First-principles data

Crystal	Space group	System	Theory	Remark	Computed band gap [eV]
lead cadmium tin telluride (Pb₂CdSnTe₄)	Imm2, No. 44	-	DFT-HSE06	doubtful: the gap is so narrow that the bands may be crossed or inverted	0.10
F	Fmmm, No. 69	at 2 GPa	r2SCAN+rVV10	-	3.25
hafnium palladium silicide (Hf₂PdSi₂)	C2/m, No. 12	-	vdW-DF-cx	-	0.00
nickel lithium phosphide (Ni₅LiP)	P4/mmm, No. 123	-	DFT (LDA)	-	0.00
Sc₂CO	R3̄m, No. 166	-	MGGAC	-	0.96
strontium platinum silver antimonide (Sr₂Pt₄AgSb₃)	P4̄m2, No. 115	-1.5% strain applied along the [001] axis	SCAN	-	0.00
titanium vanadium lead germanide (TiV₃Pb₂Ge₂)	P3m1, No. 156	-	DFT-r2SCAN	-	0.00
tantalum niobium vanadium carbide (Ta₂Nb₂VC₅)	R3m, No. 160	+1.5% equibiaxial strain in (0001), other strain components zero	DFT-PBEsol	-	0.00
YGa₃ intermetallic	I4/mmm, No. 139	-	DFT-HSE06	-	0.00
Pt₃TaTeSe₇	Pm, No. 6	-	optB88-vdW	-	0.00
Cs₄ZnCdSb₂H₂	Pm, No. 6	+0.5% strain applied along the [001] axis	DFT-HSE06	-	1.88
BaSrNb2O6	Imm2	on the lattice of BaSrTi2O6	optB88-vdW	-	0.00
Pd4CuIn5	P3m1	+2% biaxial strain in the (0001) plane	DFT (LDA)	-	0.00
Pb₄SSeTe₂	P2/m, No. 10	-	DFT-HSE06	-	0.97
TeCl	P-1	-	r2SCAN+D3(BJ)	-	1.04
monoclinic benzene (C₆H₆)	-	+1.5% equibiaxial strain in (001)	rVV10	-	4.06